| crystal | system | method | remark | result |
|---|---|---|---|---|
| indium gallium oxide (amorphous, 2 In per 1 Ga) | O atom (bonded to 2 In and 2 Ga; 3.44 Å from the defect) at an O vacancy (charge 0; the missing O was bonded to 2 In and 2 Ga; nearest metals In at 1.7 Å, Ga at 1.7 Å, In at 2.1 Å, Ga at 2.9 Å and Ga at 3.6 Å) | HSE06 on r2SCAN geometries | such values missed their lab check; a learned potential made the glass; includes a lasting rearrangement of the glass | ¹⁷O quadrupole coupling C_Q (eQV_zz/h) -3.56 MHz |
| amorphous 2:1:3 indium-gallium-zinc oxide | O atom (bonded to 4 Zn; 3.80 Å from the defect) at interstitial H (charge +1; as a hydroxyl; nearest metals Ga at 2.4 Å, In at 2.5 Å, Zn at 2.6 Å, Zn at 2.7 Å and In at 3.2 Å) | LAK on r2SCAN geometries | such values missed their lab check; a learned potential made the glass; includes a lasting rearrangement of the glass | ¹⁷O quadrupole coupling C_Q (eQV_zz/h) -1.44 MHz |
| amorphous In-Zn oxide (In:Zn = 5:1) | O atom (bonded to 4 In; 3.06 Å from the defect) at interstitial H (charge -1; as H on metal; nearest metals In at 1.8 Å, In at 2.3 Å, In at 2.4 Å, In at 3.6 Å and In at 3.7 Å) | LAK on r2SCAN geometries | such values missed their lab check; a learned potential made the glass; usually not the lowest form at this charge; includes a lasting rearrangement of the glass | ¹⁷O quadrupole coupling C_Q (eQV_zz/h) 1.84 MHz |
| amorphous Ga-Zn oxide (Ga:Zn = 1:5) | O atom (bonded to 4 Zn at 1.92 to 2.12 Å), defect-free, quenched sample 3 | LAK on r2SCAN geometries | such values missed their lab check; a learned potential made the glass | ¹⁷O quadrupole coupling C_Q (eQV_zz/h) 3.28 MHz |
| amorphous 2:3:1 indium-gallium-zinc oxide | O atom (bonded to 1 In, 2 Ga and 1 Zn; 3.93 Å from the defect) at interstitial H (charge -1; as a hydroxyl; nearest metals Ga at 2.3 Å, Ga at 2.4 Å, In at 2.7 Å, In at 2.8 Å and In at 3.0 Å) | r²SCAN | such values missed their lab check; a learned potential made the glass; metals trap two of the electrons, and in HSE06 such forms are almost never as stable as charge +1; includes a lasting rearrangement of the glass | ¹⁷O quadrupole coupling C_Q (eQV_zz/h) 2.09 MHz; quadrupole asymmetry parameter η 0.44 |
| gallium zinc oxide (amorphous, 1 Ga per 1 Zn) | O atom (bonded to 1 Ga and 2 Zn; 3.45 Å from the defect) at an O vacancy (charge 0; the missing O was bonded to 2 Ga and 1 Zn; nearest metals Ga at 1.7 Å, Zn at 1.9 Å, Ga at 2.9 Å, Ga at 3.0 Å and Ga at 3.6 Å) | r²SCAN | such values missed their lab check; a learned potential made the glass; includes a lasting rearrangement of the glass | ¹⁷O quadrupole coupling C_Q (eQV_zz/h) 4.90 MHz; quadrupole asymmetry parameter η 0.60 |
| amorphous phase of InGaZnO4 (270 K/ps quench) | O atom (bonded to 1 In, 2 Ga and 1 Zn; 2.61 Å from the defect) at an O vacancy with one H 2.3 Å away (charge -1; as H on metal; the missing O was bonded to 2 In and 2 Zn; the metals nearest to the vacant site are Zn at 1.6 Å, In at 1.8 Å, Zn at 1.9 Å, In at 2.3 Å and Ga at 3.4 Å) | r²SCAN | such values missed their lab check; a learned potential made the glass; it may ionize in a larger cell; metals trap two of the electrons, and in HSE06 such forms are almost never as stable as charge +1; the sign means little, as η is near 1 | ¹⁷O quadrupole coupling C_Q (eQV_zz/h) -2.09 MHz; quadrupole asymmetry parameter η 0.94 |
| amorphous 1:3:6 indium-gallium-zinc oxide | O atom (bonded to 1 In, 2 Ga and 1 Zn; 3.72 Å from the defect) at interstitial H (charge -1; as a hydroxyl; nearest metals Zn at 2.5 Å, Ga at 2.5 Å, Zn at 2.5 Å, Ga at 2.7 Å and Zn at 3.0 Å) | r²SCAN | such values missed their lab check; a learned potential made the glass; metals trap two of the electrons, and in HSE06 such forms are almost never as stable as charge +1; includes a lasting rearrangement of the glass; the sign means little, as η is near 1 | ¹⁷O quadrupole coupling C_Q (eQV_zz/h) 3.56 MHz; quadrupole asymmetry parameter η 0.94 |
| amorphous In-Ga-Zn oxide (In:Ga:Zn = 5:1:3) | O atom (bonded to 2 In and 3 Zn; to 1 In and 3 Zn without the defect; 3.26 Å from the defect) at interstitial H (charge -1; as H on metal; nearest metals Zn at 1.7 Å, In at 1.9 Å, Zn at 2.6 Å, In at 3.2 Å and In at 3.3 Å) | LAK on r2SCAN geometries | such values missed their lab check; a learned potential made the glass; usually not the lowest form at this charge; includes a lasting rearrangement of the glass | ¹⁷O quadrupole coupling C_Q (eQV_zz/h) 1.90 MHz |
| amorphous In-Zn oxide (In:Zn = 1:3) | O atom (bonded to 2 In and 2 Zn; 3.15 Å from the defect) (the higher in coupling of 2 such) at an O vacancy holding one H (charge -1; as H on metal; the missing O was bonded to 2 In and 1 Zn; nearest metals Zn at 1.9 Å, In at 2.1 Å, In at 2.2 Å, Zn at 2.6 Å and Zn at 2.9 Å) | HSE06 on r2SCAN geometries | such values missed their lab check; a learned potential made the glass; it may ionize in a larger cell; metals trap two of the electrons, and in HSE06 such forms are almost never as stable as charge +1 | ¹⁷O quadrupole coupling C_Q (eQV_zz/h) 3.83 MHz |
| amorphous In-Ga-Zn oxide (In:Ga:Zn = 1:2:1) | O atom (bonded to 2 Ga and 1 Zn; 2.48 Å from the defect) at interstitial H (charge -1; as a hydroxyl; nearest metals Ga at 2.3 Å, Ga at 2.4 Å, In at 2.5 Å, Ga at 2.6 Å and In at 2.9 Å) | LAK on r2SCAN geometries | such values missed their lab check; a learned potential made the glass; metals trap two of the electrons, and in HSE06 such forms are almost never as stable as charge +1; includes a lasting rearrangement of the glass | ¹⁷O quadrupole coupling C_Q (eQV_zz/h) 5.49 MHz |
| amorphous 2:1:1 indium-gallium-zinc oxide | O atom (bonded to 3 In; to 4 In without the defect; 3.04 Å from the defect) at an O vacancy with one H 3.4 Å away (charge -1; as H on metal; the missing O was bonded to 3 In and 1 Zn; the metals nearest to the vacant site are Ga at 1.6 Å, In at 1.7 Å, In at 2.4 Å, Zn at 3.0 Å and In at 3.6 Å) | LAK on r2SCAN geometries | such values missed their lab check; a learned potential made the glass; metals trap two of the electrons, and in HSE06 such forms are almost never as stable as charge +1 | ¹⁷O quadrupole coupling C_Q (eQV_zz/h) -5.01 MHz |